We ran LDA on a (010) film of Co3IrRu (thickness ≈ 7 Å, indices referred to the ordered cell) and found that its magnetic moment is 0.54 μ_B/atom.

We ran r2SCAN on a Ge dopant on a Ga site (Ge(Ga)) in GaPt2Ti3 (space group P4/mmm) (1 out of 4) and found that its density of states within about 0.4 eV of the Fermi energy is 0.883 states/eV per atom.

When FeSc2Mg(110) (space group P4/mmm) (t_film = 8.8 Å) is calculated with MS1, the work function Φ is 3.59 eV.

When a neutral N interstitial in Mg6Pt5Au (space group P2/m) (24-atom cell) is calculated with r2SCAN, the largest host-atom relaxation distance is 0.387 Å.

We ran HSE06 on a sheet of Ni5AsTe2 and found that its work function Φ is 4.57 eV.

When ordered InAs0.4Sb0.6 (space group Cm) is calculated with EV93, the calculated electronic band gap is 0.00 eV. As measured, InAs0.4Sb0.6 (alloy, F-43m) has an optical gap of 0.1 eV (298 K, approximate composition of gap minimum; may be raised by Moss-Burstein shift, optical absorption).

We ran PBEsol on a neutral Nb monovacancy (V(Nb)) in CrNbN (space group P4/nmm) (24-atom host supercell) and found that its density of states within about 0.4 eV of the Fermi energy is 0.479 states/eV per atom.

When AuZr(110) (space group P4/mmm) (t_film = 10.7 Å) is calculated with r2SCAN, the mean nearest-neighbour distance is 2.914 Å, the slab thickness d between the centres of the outermost atoms is 8.712 Å and the smallest interatomic separation is 2.891 Å.

We ran HSE06 on Mo2Ta5(0001) (space group R-3m) (t_film = 13.0 Å) and found that its work function Φ is 3.59 eV.

We ran HISS on a (11-20)-oriented surface of CsAuF6 (cesium hexafluoroaurate(V)) (space group R-3) (t_film = 4.0 Å) and found that its valence band maximum below the vacuum level is 11.26 eV.

When a Lu dopant on a Ce site (Lu(Ce)) in Al3Ni2Ce (space group P6/mmm) (1 out of 6) is calculated with r2SCAN, the a is 5.242 Å, the unit-cell parameter c is 4.004 Å, the mean dopant–neighbour distance over the 18 closest atoms is 3.186 Å and the ΔV_atom/V_atom is -0.742 %.

We ran PBEsol+D3(BJ) on the (100) surface of Mg2Cd3STe4 (space group Imm2) (4.5 Å film) and found that its valence band maximum below the vacuum level is 5.76 eV.

We ran r2SCAN on the (100) surface of Ag7Al (space group I4/mmm) (6.1 Å film) and found that its mean nearest-neighbour distance is 2.817 Å, its slab thickness d between the centres of the outermost atoms is 4.179 Å and its smallest interatomic separation is 2.770 Å.

We ran r2SCAN on NiCo2 (space group I41/amd) and found that its density of states within about 0.4 eV of the Fermi energy is 0.867 states/eV per atom, its electron spin polarization in an energy window around E_F is -70.43 % and its highest spin magnetic moment among all atomic sites is 1.928 μB.

When MgZn2S3 (space group P31m) is calculated with r2SCAN, the calculated widest DOS gap near the Fermi level E_F is 3.025 eV and the calculated energy of the lowest unoccupied state relative to the highest occupied state is 3.025 eV.

We ran MACE-MPA-0 (machine-learned potential) on ordered SrMg0.8Zn0.2 (space group P4/mmm) and found that its min. optical phonon freq. at Γ (imag. as negative) is 40.96 cm^-1.

We ran HSE06 on a neutral Ga-on-Sc antisite (site 1 of 3) in Mg2Sc3GaO8 (space group Cm) (28-atom cell, from the pure elements) (remark: doubtful: it includes the strain energy of another functional's geometry) and found that its E_form is 5.37 eV.

We ran vdW-DF2 on a Se dopant on a P site (Se(P)) in Sc8P3S4O (space group R-3m) (1 out of 6) and found that its density of states within about 0.4 eV of the Fermi energy is 0.469 states/eV per atom.

When the (10-10) surface of Sc4IrCu2Al (space group R-3m) (6.6 Å film) is calculated with HSE06, the density of states within about 0.2 eV of the Fermi energy is 0.500 states/eV per atom.

We ran HISS on a Se dopant on a Cd site (Se(Cd)) in chalcopyrite cadmium tin diphosphide (space group I-42d) (12.5% Se-doped) and found that its calculated widest DOS gap near the Fermi level E_F is 1.192 eV and its calculated energy of the lowest unoccupied state relative to the highest occupied state is 1.192 eV. As measured, undoped CdSnP2 (chalcopyrite, I-42d) has a band gap of 1.17 eV (298 K, direct).

We ran r2SCAN on a neutral C antisite on the Ni site (C(Ni)) in CuNiY2C (space group P4/mmm) (30-atom host supercell) and found that its density of states within about 0.4 eV of the Fermi energy is 0.595 states/eV per atom.

When an Au dopant on a Co site (Au(Co)) in ZrCo2Si2 (space group I4/mmm) (1 out of 10) is calculated with r2SCAN, the substitutional energy is 1.62 eV.

When BiAl3O6 (space group C2) is calculated with PBEsol, the average volume per atom is 13.8 Å³ per atom.

When WVGeSi3 (space group P4mm) is calculated with MACE-MPA-0 (machine-learned potential), the bulk modulus K is 210 GPa.